Simulation summary

With PBEsol, we obtain for cobalt on the tin site (Co_Sn) in rutile stannic oxide in #136 (charge state q = 0, spin S = 1/2) a distance from Co to O (the 2 nearest O) of 1.91 Å and a distance from Co to O (the 3rd to 6th nearest O) of 1.93 Å.